Computed values

At the HSE06 (relaxed in HSE06) level, an interstitial O2 molecule in amorphous InGaZnO4 (remark: a learned potential made the glass; not checked against measurements; it may sooner change its charge at most sites; a lower hop is often missed; one hop doesn't show how mobile it is; the sites that gave a value needn't be typical) shows a standard deviation across sites next to voids of the minimum single-jump diffusion barrier of O2 (q = 0) of 0.82 eV.
According to DD-PBE0, (N2)_i in amorphous In–Ga–Zn–O (In:Ga:Zn = 1:3:2) (remark: a learned potential made the glass; not checked against measurements; a lower hop is often missed; one hop doesn't show how mobile it is) has a standard deviation across sites next to voids of the minimum single-jump diffusion barrier of N2 (q = 0) of 0.91 eV.